Computed values

A neutral vacancy on the Ge sublattice (V_Ge) (site 1 of 2) in ordered Sn0.25Ge0.75Se2 in No. 5 (36-atom simulation cell, with respect to the elemental phases) was studied in r²SCAN+D3(BJ)-ATM+SOC (remark: doubtful: it includes the strain energy of another functional's geometry), where its E_form equals 2.95 eV.

Within DFT (r2SCAN), SmCoSb2 (samarium cobalt antimonide) in No. 129 is found to have a mean atomic volume of 23.9 Å³ per atom.

A neutral C interstitial in Y3Co2Al9 in Immm (28-atom cell, from the pure elements) was studied in r²SCAN+rVV10+SOC, where its E_form equals 0.16 eV.

the Mg-Pt-Al compound MgPt2Al in No. 139 was studied in vdW-DF-cx, where its electronic DOS in a window of about ±0.2 eV centered on the Fermi energy equals 0.278 states/eV per atom and its average vF equals 8.864 10⁵ m/s.